Computed values

At the HSE06 level, ordered InAs0.75P0.25 (space group Cm) shows a heat of formation of -0.34 eV/atom.

At the AM05 level, LaPdSb (space group F-43m) shows a heat of formation of -1.10 eV/atom.

At the optB86b-vdW level, ordered Sc2In0.5Ga0.5N (space group P-6m2) shows a heat of formation of -1.33 eV/atom.

At the AM05 level, ScTeSe (space group Cm) (remark: doubtful: it includes the strain energy of another functional's geometry) shows a heat of formation of -1.16 eV/atom.

According to PBEsol, RbMg4Sb3 (space group P4/mmm) has a heat of formation of -0.47 eV/atom.

At the PBEsol level, Be3Zn5S7Se (space group P3m1) shows a heat of formation of -0.86 eV/atom.

At the r2SCAN+SOC level, ordered Ca4NBiTe0.5Se0.5 (space group Amm2) (remark: doubtful: it includes the strain energy of another functional's geometry) shows a heat of formation of -1.40 eV/atom.

At the r²SCAN level, InAl2P2N (space group I-4m2) shows a heat of formation of -0.59 eV/atom.

According to TPSS, Ba2Zn3Ag (space group R-3m) (remark: doubtful: it includes the strain energy of another functional's geometry) has a heat of formation of -0.09 eV/atom.

According to HSE06, Na2PbSnCl6 (space group R3) has a heat of formation of -1.46 eV/atom.

At the LDA level, CaTlSCl (space group R3m) shows a heat of formation of -1.69 eV/atom.

At the r²SCAN level, ZnPtAs (space group F-43m) shows a heat of formation of -0.37 eV/atom.

According to BLYP+D3, SbOCl (space group P4/nmm) has a heat of formation of -1.19 eV/atom. Experimentally, SbOCl (P21/c) has a formation enthalpy of -91 kcal/mol (298 K).

According to PBEsol, Ca3PdAg2 (space group P4/mmm) has a heat of formation of -0.41 eV/atom.

At the AM05 level, TiIr (space group Cmcm) shows a heat of formation of -0.84 eV/atom.

According to PBEsol, Zn2PBr (space group P-4m2) has a heat of formation of -0.46 eV/atom.

At the LDA level, LaAlCN2O2 (space group P3m1) shows a heat of formation of -1.74 eV/atom.

According to MACE-MPA-0 (machine-learned potential), PtCuAl4 (space group R-3m) has a heat of formation of -0.54 eV/atom.

At the HSE06 level, D022 TaAl3 (space group I4/mmm) (remark: doubtful: it includes the strain energy of another functional's geometry) shows a heat of formation of -0.40 eV/atom. When it is measured, the formation enthalpy is -26.1 kcal/mol (298 K).

At the r²SCAN level, CsRbLi2ZrSe4 (space group P2) shows a heat of formation of -1.53 eV/atom.

At the RPA@r2SCAN level, CuInSi2O6 (space group R32) shows a heat of formation of -2.04 eV/atom.

At the r2SCAN+SOC level, Rh3Pd3Zn3InGa2 (space group Cmm2) shows a heat of formation of -0.58 eV/atom.

At the TM level, Ba2CuZnGe2 (space group P-6m2) (remark: doubtful: it includes the strain energy of another functional's geometry) shows a heat of formation of -0.41 eV/atom.

According to PET-OMAD-S (machine-learned potential), PbCd2S3 (space group Imm2) has a heat of formation of -0.51 eV/atom.